compound	system	theory	remark	result
In-Ga-Zn oxide (amorphous, 3:1:2 metal atomic ratio)	metal atom (of those within 4 Å) whose 1s level changes most at interstitial H (charge +1)	r2SCAN ΔSCF	not checked against measurements; a learned potential made the glass; some sites aren't minima in HSE06; some sites include a lasting rearrangement of the glass	1σ of the Ga 2p CLS (N = 7 sites with Ga as that atom) 0.35 eV; 1σ of the In 3d CLS (N = 11 sites with In as that atom) 0.25 eV
reactant complex of the gas-phase protolysis Al(CH3CH(CH3)O)(CH3)F + HF → Al(CH3CH(CH3)O)F2 + CH4	calculated as a singlet	PBE0-D3(BJ)//ωB97X-D3(BJ)	not checked against measurements	298 K enthalpy referenced to the isolated reactants -43.6 kJ/mol